DFT results

compound & case & functional & remark & result \\
\hline
clean TiN(100) surface & reaction SiMe(NMe2)3 → C7H20N3Si* + H* (by C-H scission, on the surface's metal atoms; SiMe(NMe2)3 = tris(dimethylamino)(methyl)silane), at a gas pressure of 10 Pa, in a 1.16 nm² simulation cell & transition-state theory on r2SCAN+rVV10 & this method missed its lab check on sticking probabilities; assumes that the H is carried off & log10 of the net rate per site in s⁻¹ at 150 °C, ignoring competing reactions -7.9; log10 of the net rate per site in s⁻¹ at 250 °C, ignoring competing reactions -7.3; log10 of the net rate per site in s⁻¹ at 350 °C, ignoring competing reactions -6.8; log10 of the net rate per site in s⁻¹ at 450 °C, ignoring competing reactions -6.5 \\
a-SiO2 slab with 4.1 surface OH per nm² & reaction [C2H3O2]* + WF6 → F* + [C2H3O2]WF5 at a full inhibitor layer of acetic acid (bound by AcOH + OH* → C2H3O2* + H2O; 3.4 per nm²), at a gas pressure of 10 Pa, in a 1.45 nm² simulation cell & transition-state theory on optB88-vdW//r2SCAN+rVV10 & not checked against measurements; an unconfirmed saddle; one patch of a glass that a learned potential made; the slab has a lower form; with estimated vibrations & log10 of the net rate per site in s⁻¹ at 250 °C, ignoring competing reactions -10.2; log10 of the net rate per site in s⁻¹ at 400 °C, ignoring competing reactions -8.1; log10 of the net rate per site in s⁻¹ at 550 °C, ignoring competing reactions -6.8 \\
bare Ru(0001) surface & reaction [C2H2N3]H* + Hf(NMe2)4 → [C2H2N3]Hf(NMe2)3* + HNMe2 (Hf(NMe2)4 = tetrakis(dimethylamido)hafnium) at a full inhibitor layer of 1,2,4-triazole (bound by triazole → C2H3N3*; 3.8 per nm²), at a gas pressure of 10 Pa, in a 1.57 nm² simulation cell & transition-state theory on optB88-vdW//r2SCAN+rVV10 & not checked against measurements; with estimated vibrations & log10 of the net rate per site in s⁻¹ at 150 °C, ignoring competing reactions -6.1; log10 of the net rate per site in s⁻¹ at 250 °C, ignoring competing reactions -6.2; log10 of the net rate per site in s⁻¹ at 350 °C, ignoring competing reactions -6.3 \\
bare W(110) & reaction [S]* + Hf(NMe2)4 → NMe2* + [S]Hf(NMe2)3 (Hf(NMe2)4 = tetrakis(dimethylamido)hafnium) at a full inhibitor layer of butanethiol (bound by BuSH → C4H9* + S* + ½ H2; 2.7 per nm²), less one molecule per cell,, 1.48 nm² cell, gas at 10 Pa & transition-state theory on optB88-vdW//r2SCAN+rVV10 & not checked against measurements; no saddle was found; the products lie above the transition state; with estimated vibrations & log10 of the net rate per site in s⁻¹ at 150 °C, ignoring competing reactions -31.8; log10 of the net rate per site in s⁻¹ at 250 °C, ignoring competing reactions -25.2; log10 of the net rate per site in s⁻¹ at 350 °C, ignoring competing reactions -20.8 \\
a-Si3N4 slab terminated by NH2 (4.3 nm⁻²) and NH (4.3 nm⁻²) & reaction [C2H3O2]* + HfCp(NMe2)3 → NMe2* + [C2H3O2]Hf(C5H5)(NMe2)2 (HfCp(NMe2)3 = (cyclopentadienyl)tris(dimethylamido)hafnium) at a full inhibitor layer of acetic acid (bound by AcOH + NH2* → C2H3O2* + NH3; 4.3 per nm²), at a gas pressure of 10 Pa, in a 1.16 nm² simulation cell & transition-state theory on ωB97M-V//r2SCAN+rVV10 & not checked against measurements; a higher saddle may lie on the way; its edge-sharing tetrahedra may be unusually reactive; one patch of a glass that a learned potential made; the slab has a lower form; with estimated vibrations & log10 of the net rate per site in s⁻¹ at 150 °C, ignoring competing reactions -29.4; log10 of the net rate per site in s⁻¹ at 250 °C, ignoring competing reactions -24.6; log10 of the net rate per site in s⁻¹ at 350 °C, ignoring competing reactions -21.3 \\
bare a-Al2O3 & reaction MoCl5 → MoCl4* + Cl* at a full inhibitor layer of (dimethylamino)trimethylsilane (bound by SiMe3(NMe2) → SiC4H12N* + CH3*; 0.9 per nm²), at a gas pressure of 10 Pa, in a 1.11 nm² simulation cell & transition-state theory on HSE06-D3(BJ)//r2SCAN+rVV10 & not checked against measurements; an unconfirmed saddle; one patch of a glass that a learned potential made; the product can fall back, so it assumes a further step that takes 1 s; with estimated vibrations & log10 of the net rate per site in s⁻¹ at 250 °C, ignoring competing reactions 2.9; log10 of the net rate per site in s⁻¹ at 400 °C, ignoring competing reactions -0.3; log10 of the net rate per site in s⁻¹ at 550 °C, ignoring competing reactions -2.8 \\
silicon (100) surface, 2×1 dimer reconstruction, with one chlorine atom on each dimer atom & reaction B2H6 → B2H5* + H* (opening one of the surface's Si-Si bonds), at a gas pressure of 10 Pa, in a 1.18 nm² simulation cell & transition-state theory on r2SCAN+rVV10 & this method missed its lab check on sticking probabilities; the product can fall back, so it assumes a further step that takes 1 s; with estimated vibrations & log10 of the net rate per site in s⁻¹ at 150 °C, ignoring competing reactions -26.5; log10 of the net rate per site in s⁻¹ at 250 °C, ignoring competing reactions -21.2; log10 of the net rate per site in s⁻¹ at 350 °C, ignoring competing reactions -18.8; log10 of the net rate per site in s⁻¹ at 450 °C, ignoring competing reactions -17.8 \\
Mo native oxide, modeled as a-MoO3 with 4.1 OH/nm² & reaction OH* + Hacac → acac* + H2O (Hacac = acetylacetone (enol)), at a gas pressure of 10 Pa, in a 1.46 nm² simulation cell & transition-state theory on optB88-vdW//r2SCAN+rVV10 & r2SCAN+rVV10 missed its lab check on sticking probabilities; a structure isn't fully relaxed; an upper limit; one patch of a glass that a learned potential made & log10 of the net rate per site in s⁻¹ at 150 °C, ignoring competing reactions 4.4; log10 of the net rate per site in s⁻¹ at 250 °C, ignoring competing reactions 4.2; log10 of the net rate per site in s⁻¹ at 350 °C, ignoring competing reactions 3.7; log10 of the net rate per site in s⁻¹ at 450 °C, ignoring competing reactions 3.1 \\
a-HfO2 slab with 6.7 surface OH per nm² & reaction C2H5* → C2H4 + H* at a full inhibitor layer of iodoethane (bound by EtI → C2H5* + I*; 1.7 per nm²), lateral cell area: 1.19 nm² & transition-state theory on ωB97M-V//r2SCAN+rVV10 & r2SCAN+rVV10 missed its lab check on layers' densities and losses; one patch of a glass that a learned potential made & log10 of the net rate per site in s⁻¹ at 150 °C, ignoring competing reactions -13.2; log10 of the net rate per site in s⁻¹ at 250 °C, ignoring competing reactions -8.2; log10 of the net rate per site in s⁻¹ at 350 °C, ignoring competing reactions -4.7; log10 of the net rate per site in s⁻¹ at 450 °C, ignoring competing reactions -2.3 \\
bare Cu(111) surface & reaction HfCp(NMe2)3 → Hf(C5H5)(NMe2)2* + NMe2* (HfCp(NMe2)3 = (cyclopentadienyl)tris(dimethylamido)hafnium) at a full inhibitor layer of butylamine (bound by BuNH2 → C4H10N* + ½ H2; 6.1 per nm²), less one molecule per cell,, at a gas pressure of 10 Pa, in a 1.48 nm² simulation cell & transition-state theory on r2SCAN+rVV10 & not checked against measurements; a surface atom is drawn up, over an unknown barrier; from a constrained structure, not a true saddle; its electronic state is in doubt; the final products' energy is unknown; with estimated vibrations & log10 of the net rate per site in s⁻¹ at 150 °C, ignoring competing reactions -56.6; log10 of the net rate per site in s⁻¹ at 250 °C, ignoring competing reactions -46.8; log10 of the net rate per site in s⁻¹ at 350 °C, ignoring competing reactions -40.2 \\
bare Pt(111) & reaction Ru(tmm)(CO)3 → Ru(tmm)(CO)2* + CO* (Ru(tmm)(CO)3 = tricarbonyl(trimethylenemethane)ruthenium) at a full inhibitor layer of (dimethylamino)trimethylsilane (bound by SiMe3(NMe2) → SiC5H14N* + ½ H2; 1.8 per nm²), less one molecule per cell,, 1.67 nm² cell, gas at 10 Pa & transition-state theory on rev-vdW-DF2//r2SCAN+rVV10 & not checked against measurements; the product can fall back, so it assumes a further step that takes 1 s; with estimated vibrations & log10 of the net rate per site in s⁻¹ at 150 °C, ignoring competing reactions 0.7; log10 of the net rate per site in s⁻¹ at 250 °C, ignoring competing reactions 0.9; log10 of the net rate per site in s⁻¹ at 350 °C, ignoring competing reactions 1.0 \\